With PBEsol, we obtain for AlScCu₂O₄ [R-3m] (1 + 1 superlattice) a me* of 0.60 m₀.
With vdW-DF-cx, we obtain for In₂HgSeTe₃ [P1] a me* of 0.06 m₀.
With r²SCAN+D3(BJ), we obtain for Cd₃CaF₄Cl₄ [Pm] a me* of 0.46 m₀.
With TASK, we obtain for Rb₃SeO₄F [P-43m] a me* of 1.09 m₀.
Calculations on ScLa₂SbTe₆ [Cm] with HSE06+D3(BJ) yield a me* of 0.55 m₀.
Calculations on chalcopyrite BeGeN₂ with optPBE-vdW yield a me* of 0.33 m₀.
Calculations on SrSbAsO6 [P312] with mBJ yield a me* of 0.59 m₀.
Calculations on ScAl4AgSe8 [R3m] with r2SCAN yield a me* of 0.16 m₀.
Calculations on Ag2ZnSiS2Te2 [C2] with TM yield a me* of 0.17 m₀.
Calculations on PbLaZnNbO6 [R3] with LDA (remark: doubtful) yield a me* of 1.39 m₀.
Calculations on SnPb₂CaTe₄ [P4/mmm] with PBEsol yield a me* of 0.12 m₀.
With r2SCAN, we obtain for ordered In₀.₂₅Al₀.₇₅P₀.₇₅Sb₀.₂₅ [Amm2] (remark: doubtful: the gap is so narrow that the bands may be inverted) a me* of 0.31 m₀.
Calculations on GaAlPSb [Pmm2] with LDA (remark: doubtful: the gap is so narrow that the bands may be inverted) yield a me* of 0.15 m₀.
With r2SCAN, we obtain for ordered Cs₀.₂K₀.₈Cl₀.₂I₀.₈ [Immm] a me* of 0.39 m₀.
With r²SCAN+D3(BJ)-ATM, we obtain for Ca2CdSO6 [R-3] a me* of 0.49 m₀.
With HISS, we obtain for BaSrCdB2O6 [Cm] a me* of 0.47 m₀.
Calculations on InTlSe₂O₆F₂ [Pm] with LDA yield a me* of 0.70 m₀.
With TM, we obtain for Zn₃PbS₄ [P-43m] a me* of 0.36 m₀.
With r2SCAN, we obtain for MgRa₂F₆ [I4/mmm] a me* of 0.42 m₀.
With r2SCAN, we obtain for Al6PAs4Sb [P3m1] a me* of 0.40 m₀.
Calculations on GaCu₂ScO₄ [P-3m1] with mBJ yield a me* of 0.58 m₀.
With HSE06, we obtain for GaHg₂CuTeS₃ [Cm] a me* of 0.09 m₀.
With mTASK, we obtain for InAgSeTe [Cc] a me* of 0.11 m₀.
With HSE06, we obtain for ordered Ba₁.₅Sr₀.₅HfS₄ [C2] (remark: doubtful) a me* of 2.59 m₀.
With PBEsol, we obtain for ordered Sc₀.₆₂₅In₀.₃₇₅N [R-3m] a me* of 0.59 m₀.
Calculations on Al3GaSe2S2 [Pm] with r2SCAN yield a me* of 0.47 m₀.
With TASK, we obtain for TlRbHgTe [F-43m] a me* of 0.52 m₀.
With r2SCAN, we obtain for ordered Mg₀.₂Cd₀.₂Hg₀.₆S [R3m] a me* of 0.08 m₀.
Calculations on BiAuKRb [P2₁/m] with r2SCAN yield a me* of 0.49 m₀.
Calculations on Cs2SrZnBi2 [P-4m2] with HSE12 yield a me* of 0.10 m₀.
Calculations on HgCd₂S₂Se [P1] with HSE06+D3(BJ) yield a me* of 0.18 m₀.
Calculations on ZrSnNa₂Se₃S [Pm] with HSE06 yield a me* of 0.64 m₀.